First-principles data

LaSc<sub>3</sub>N<sub>4</sub> (#221), Imma-type order, 50% pairs of dissimilar atoms; HSE06+D3(BJ) (remark: doubtful: it includes the strain energy of another functional's geometry); energy relative to the Cmmm order: 132.5 meV/atom